Simulation summary

Within r2SCAN on r2SCAN+rVV10 geometries, a surface Co atom (bonded to 9 Co, and to N of the adsorbate; 0.1 Å above the adsorbate-free surface's top heavy atom) beside the adsorbed product of the step NH3 → NH2* + H* (NH3 dissociates at a bond to H) on bare (0001)-oriented cobalt surface (1.19 nm⁻² coverage) (remark: the product may have lower forms) is found to have a ground-state partial charge on Co from Bader analysis of 0.18 e, a Bader charge on core-ionised Co, counting the hole's positive charge of 0.05 e, a ground-state spin moment on the cobalt atom of 1.81 μB and a spin magnetic moment localised on the cobalt site with the core-level vacancy present of 0.52 μB.

An O atom (bonded to 2 In and 2 Ga; 3.20 Å from the defect) at an O vacancy holding two H (charge 0; as two H on metals; the missing O was bonded to 2 In and 2 Ga; nearest metals In at 1.9 Å, Ga at 2.1 Å, In at 2.1 Å, Ga at 2.9 Å and Ga at 3.4 Å) in amorphous In-Ga oxide (In:Ga = 2:1) was studied in r2SCAN meta-GGA (remark: not checked against measurements; a learned potential made the glass; includes a lasting rearrangement of the glass; with the core hole its sign may differ), where its ΔE_B(O 1s, initial state) with respect to the pristine-film O average equals 0.35 eV and its ΔE_B(O 1s, initial state) with respect to the same site in the defect-free cell equals 0.14 eV.

Within LC-ωPBE-D3(BJ)/SMD//B3LYP-D4, the reaction Si(OH)3-SiH2BH3⁻ + HF2⁻ in water that cleaves the Si-Si bond (cluster model of B-doped silicon) (3 added explicit waters, c(etchant) = 1 mol/L, along the associative path) (remark: this method missed its lab check; continuum solvation is poor at so high a charge) is found to have a complexation free energy at 25 °C (reactant complex minus separated reactants) of 20.2 kJ mol⁻¹, a ΔG of TS1 for Si-F bond formation at 25 °C with respect to the separate reactants of 68.6 kJ mol⁻¹, a Gibbs free energy of the intermediate (adduct) relative to the separated reactants at 25 °C of 56.4 kJ mol⁻¹, a Gibbs free energy of TS2 (Si–Si cleavage and H transfer) relative to the separated reactants at 25 °C of 147.6 kJ mol⁻¹ and a ΔG_PC relative to isolated reactants (T = 25 °C) of -94.9 kJ mol⁻¹.

the gas-phase reaction between TaF5 and GeH3 yielding TaF4 and GeH3F by abstraction was studied in ωB97M-V//ωB97X-D3(BJ) (remark: this method missed its lab check on transition metals' reaction enthalpies; strong spin-orbit coupling is left out), where its enthalpy of reaction at 298 K equals 45.2 kJ mol⁻¹, its reaction free energy ΔG at 100 °C and 1 bar equals 40.3 kJ mol⁻¹, its reaction free energy ΔG at 200 °C and 1 bar equals 38.9 kJ mol⁻¹, its reaction free energy ΔG at 300 °C and 1 bar equals 37.6 kJ mol⁻¹ and its reaction free energy ΔG at 400 °C and 1 bar equals 36.3 kJ mol⁻¹.

The (Hf_Al + La_Al) complex in alpha-alumina (energetically preferred configuration in each charge state) was studied in HSE06 hybrid DFT (remark: the supercell may bias an open shell's anisotropy; its two charges lie on unlike sites or axes; not checked against measurements), where its (0/-1) charge transition level above the VBM at -1.5% hydrostatic volume change equals 7.464 eV, its (0/-1) charge transition level above the VBM at +1.5% hydrostatic volume change equals 7.305 eV, its Fermi level above E_V at which the stable charge state changes between 0 and -1, with -2% biaxial strain in the (001) plane equals 7.189 eV, its Fermi level above E_V at which the stable charge state changes between 0 and -1, with +2% biaxial strain in the (001) plane equals 7.324 eV, its (0/-1) charge transition level above the VBM at -1% strain under uniaxial stress along [100], most favorable defect orientation equals 7.328 eV and its (0/-1) charge transition level above the VBM at +1% strain under uniaxial stress along [100], most favorable defect orientation equals 7.328 eV.

An ordered monolayer of the alcohol C10H5F17O (R-OH → RO* + ½ H2, R = 1H,1H,2H,2H-perfluorodecyl) on bare RuAl(110) surface was studied in BEEF-vdW on rev-vdW-DF2 geometries (remark: not checked against measurements; r2SCAN+rVV10's magnetism here may be an artefact; a small difference, which magnifies errors), where its incremental reaction energy per added molecule (2.28 → 2.66 nm⁻², negative if exothermic) equals -1.7 eV and its incremental reaction energy per added molecule (2.66 → 3.19 nm⁻², negative if exothermic) equals -1.9 eV.

Within ωB97X-D3(BJ), the gas-phase ligand exchange Rh(hfac)(CO)2 + SiH3N(CH3)2 → Rh(N(CH3)2)(CO)2 + SiH3OC(CF3)(CHC(CF3)(O)) (hfac: hexafluoroacetylacetonate) is found to have a Δ_rS(298 K, 1 bar) of 25.8 J/(mol K) and a ZPE correction to ΔH_rxn of -1.5 kJ mol⁻¹.

Within optB86b-vdW, a bilayer of boron phosphide on WSSe (S-W-Se from the bottom) in AbA Ab stacking (stacking order: bottom → top, anions: uppercase, in-plane lattices: strained to match) (remark: not checked against measurements) is found to have a Δφ (electrostatic potential in vacuum, above minus below) of 790.1 mV.

Ru_Si in orthorhombic Si2CN4 (silicon carbodiimide nitride) [Aea2] (growth conditions Δμ_Ru = 0 eV and Δμ_Si = -2.98 eV, measured from the elemental solids or gases) was studied in r2SCAN with HSE06 band edges (remark: the host itself is unstable; the chemical potentials are unsure; the defect may not keep this charge in a larger cell; an unsure finite-size correction; not checked against measurements), where its defect formation energy of the +3 charge state for E_F at the valence band edge equals 2.13 eV.

Vacancy-mediated Ag diffusion in cubic ZrC (zirconium carbide) [Fm-3m] (Zr-site substitutional–vacancy pair, vacancy also on the Zr site) was studied in optB86b-vdW on r2SCAN geometries (remark: not checked against measurements; a lower resting form isn't counted; an upper bound; a lower path may be missing; activation energies built on it missed their lab check), where its 3D migration barrier equals 4.28 eV and its highest transition-state energy among the impurity hops, referenced to the ground-state impurity–vacancy complex equals 3.39 eV.

Within r2SCAN meta-GGA, the (V_Sc + H_i) complex in cubic scandium oxide [Ia-3] (charge 0, C1 symmetry, local vibrational mode: the 3rd highest of 4, mainly a stretch of O-O) (remark: its lab check passed, but had no case like this) is found to have a harmonic ¹⁶O → ¹⁸O isotope shift for the defect O atom of -22.7 cm⁻¹ and a harmonic mode shift Δν upon ¹⁸O labeling of one ¹⁶O site 1.50 Å away from the defect O of -23.0 cm⁻¹.

The (Ca_Ga + Li_i) complex in hexagonal gallium nitride (charge 0, atom: N with 1 Li at 1.85 Å, 3 Ga at 1.93 to 1.94 Å and 1 Ca at 2.23 Å, 1.9 Å from the defect) was studied in HSE06 ΔSCF on r2SCAN geometries (remark: such values missed their lab check), where its N 1s BE shift vs. pristine crystal equals -0.62 eV.

One impact of a neutral 50 eV Ar atom on Cl-exchanged α-quartz SiO2(0001) (9.7 geminal silanols per nm², 6.3 OH→Cl exchanges per nm²) (incidence along the surface normal, impact parameter 1.52 Å with respect to Cl at height 0.7 Å and 1.33 Å with respect to O at depth 2.2 Å, surface temperature 0 K, depth counted downward from the top host atom) was studied in r2SCAN molecular dynamics (remark: the total energy wasn't well conserved; one trajectory, not a mean), where its ΔE_pot(t = 0.8 fs) equals -0.01 eV, its ΔE_pot(t = 5 fs) equals 0.04 eV, its ΔE_pot(t = 9.2 fs) equals 0.57 eV, its ΔE_pot(t = 13.4 fs) equals 3.09 eV, its ΔE_pot(t = 17.7 fs) equals 7.90 eV and its ΔE_pot(t = 22.2 fs) equals 8.43 eV.

the breakup of surface-bound RhH(PF3)4 into adsorbed RhH(PF3)3 and PF3 fragments on the (111) face of rhodium already carrying 5.7 CO per square nanometer (surface cell area 1.57 nm²) was studied in rev-vdW-DF2 (remark: this method missed its lab check on clean surfaces' barriers; any barrier to entering the layer is left out), where its transition-state level on the energy profile, with the gas-phase reactant as zero equals -1.04 eV.

Within r2SCAN meta-GGA, a Ga atom (bonded to 4 O at 1.81 to 1.86 Å) (the higher in coupling of 2 such) in a-In-Ga-O (cation ratio In:Ga = 1:5) (sample 8, generated by quenching, no defect introduced) (remark: such values missed their lab check; a learned potential made the glass) is found to have a gallium-71 quadrupolar coupling C_Q of 22.4 MHz and an EFG tensor asymmetry of 0.60.

Within collision-limit rate theory on ωB97M-V//ωB97X-D3(BJ), the gas-phase protolysis Sc(NH2)2Br + NH3 → Sc(NH2)3 + HBr (remark: this method missed its lab check on rates; no saddle was found, and the real rate may be far lower; the pair may be trapped as a complex) is found to have a base-10 logarithm of an upper limit to the limiting high-pressure rate constant k_∞ in cm³ molecule⁻¹ s⁻¹ at 100 °C of -27.2, a base-10 logarithm of an upper limit to the limiting high-pressure rate constant k_∞ in cm³ molecule⁻¹ s⁻¹ at 200 °C of -23.4, a base-10 logarithm of an upper limit to the limiting high-pressure rate constant k_∞ in cm³ molecule⁻¹ s⁻¹ at 300 °C of -20.9 and a base-10 logarithm of an upper limit to the limiting high-pressure rate constant k_∞ in cm³ molecule⁻¹ s⁻¹ at 400 °C of -19.1.

Within r2SCAN meta-GGA, interstitial Li in amorphous TiN (atom relaxed after insertion at the largest voids, unweighted mean over sites) (remark: this method missed its lab check; a learned potential made the glass; other atoms move most in some hops; the glass settled further at some sites; some hops end in hardly any well; an estimate, as the glass settled further at some sites; single hops understate the barrier to diffusion) is found to have an E_sol(TS) of the lowest-barrier hop, ref. bulk Li of 0.64 eV.

Within RPBE on rescaled r2SCAN geometries, a free-standing 1.27 nm thick (101) film of tetragonal Os2Al3 [I4/mmm] (21-layer slab, Al-terminated on both sides, outermost Al–Al interlayer spacing 0.59 Å before relaxation) (remark: functionals differ widely on its moments) is found to have a highest atom-resolved magnetic moment of 0.23 μB, a lowest signed atom-resolved magnetic moment (positive along the largest moment) of 0.00 μB and a summed site magnetic moments Σm_i per 21-atom cell of 0.58 μB.

Within ωB97M-V/SMD//B3LYP-D4, B–O bond breaking by HF2⁻(aq) in the B(OH)2-OSi(OH)3 cluster model of borosilicate glass (2 added explicit waters, c(etchant) = 1 mol/L, along the associative path) (remark: this method missed its lab check) is found to have a complexation free energy at 25 °C (reactant complex minus separated reactants) of 2.9 kJ mol⁻¹, a ΔG of TS1 for B-F bond formation at 25 °C with respect to the separate reactants of 44.7 kJ mol⁻¹, a Gibbs free energy of the intermediate (adduct) relative to the separated reactants at 25 °C of 3.4 kJ mol⁻¹, a Gibbs free energy of TS2 (B–O bond cleavage with H transfer) relative to the separated reactants at 25 °C of 35.8 kJ mol⁻¹ and a ΔG_PC relative to isolated reactants (T = 25 °C) of -17.2 kJ mol⁻¹.

Within RPBE on r2SCAN geometries, the recoil ejection of H from the surface of aminated m-HfO2(001) surface, with 3.8 nm⁻² bridging NH2 and 3.8 nm⁻² bridging OH (PKA: H with 1 H–O bond to the surface, depth from topmost atom: 1.39 Å, direction: outward normal, cell: 1.06 nm², temperature: 0 K) (remark: not checked against measurements) is found to have an unrelaxed removal energy of neutral H (all atoms fixed) of 4.82 eV.

A C atom (bonded to 3 H and Si; one of 6 alike) of intact adsorbed SiMe3(NHSiMe3) on bare GaAs(110) surface (0.74 nm⁻² coverage) was studied in r2SCAN on r2SCAN+rVV10 geometries, where its ground-state partial charge on C from Bader analysis equals -0.72 e, its Bader charge on core-ionised C, counting the hole's positive charge equals -1.42 e, its Bader electrons gained by the adsorbate upon core-hole creation (overestimates the charge transfer) equals 0.13 and its range of initial-state C 1s core-level shifts among like atoms (max − min) equals 0.17 eV.

Within optB88-vdW//rev-vdW-DF2, the CH3OH adsorbate on the Si/Ti-terminated Ti5Si3(0001) facet (remark: the same calculation in rev-vdW-DF2 missed its lab check; the program warned about an electronic state) is found to have a binding energy to the surface (negative if bound) of -1.10 eV and an energy of formation from CH4(g), H2O(g) and H2(g) of 0.05 eV.

Within PBEsol on rescaled r2SCAN geometries, the F-H pair (F off-centre on a vacant Mo site and interstitial H) in cubic Mo (molybdenum) [Im-3m] (108 atoms in the defect-free supercell) (remark: not checked against measurements; may include binding to the vacancy beside F; the interaction reaches far, so further shells and periodic images may matter; only an order of magnitude, with no vibrational entropy) is found to have a common logarithm of the equilibrium pair formation constant at 100 °C (pairs over the product of unbound solutes, each normalised per host atom, at infinite dilution) of 13.3 and a common logarithm of the equilibrium pair formation constant at 400 °C (pairs over the product of unbound solutes, each normalised per host atom, at infinite dilution) of 7.4.

the gas-phase abstraction Rh(C2H4)2(acac) + Br → Rh(CH3C(O)CHC(CH2)O)(C2H4)2 + HBr (acac: acetylacetonate) was studied in ωB97M-V//ωB97X-D3(BJ), where its Eckart tunnelling correction κ for the highest-energy TS at 100 °C equals 1.3, its Eckart tunnelling correction κ for the highest-energy TS at 200 °C equals 1.2, its Eckart tunnelling correction κ for the highest-energy TS at 300 °C equals 1.1 and its Eckart tunnelling correction κ for the highest-energy TS at 400 °C equals 1.1.